formula; space group; case; theory; remark; result
Ru2Al3; I4/mmm; dissolved K, rich limits set by the pure elements or spontaneous vacancies, ignoring other compounds; optB86b-vdW on r2SCAN geometries; "the same calculation in r2SCAN missed its lab check; may not be converged with the cell's size; this route is in doubt"; "equilibrium activation energy for diffusion by the Ru vacancy mechanism, relative to its most stable site (Ru-rich limit) 5.68 eV; equilibrium activation energy for diffusion by the Ru vacancy mechanism, relative to its most stable site (Al-rich limit) 2.85 eV"
RuSi; Pm-3m; solute Ga atoms, rich limits set by the pure elements or spontaneous vacancies, ignoring other compounds; RPBE on r2SCAN geometries; "the same calculation in r2SCAN missed its lab check; may not be converged with the cell's size; this route is in doubt"; "equilibrium activation energy for diffusion by the Ru vacancy mechanism, relative to its most stable site (Ru-rich limit) 7.39 eV; equilibrium activation energy for diffusion by the Si vacancy mechanism, relative to its most stable site (Ru-rich limit) 1.75 eV; equilibrium activation energy for diffusion by the Ru vacancy mechanism, relative to its most stable site (Si-rich limit) 5.97 eV; equilibrium activation energy for diffusion by the Si vacancy mechanism, relative to its most stable site (Si-rich limit) 2.22 eV"
RuTi; Pm-3m; solute Be atoms, rich limits set by the pure elements or spontaneous vacancies, ignoring other compounds; RPBE on r2SCAN geometries; "the same calculation in r2SCAN missed its lab check; this route is in doubt"; "equilibrium activation energy for diffusion by the Ru vacancy mechanism, relative to its most stable site (Ru-rich limit) 8.23 eV; equilibrium activation energy for diffusion by the Ru vacancy mechanism, relative to its most stable site (Ti-rich limit) 4.75 eV"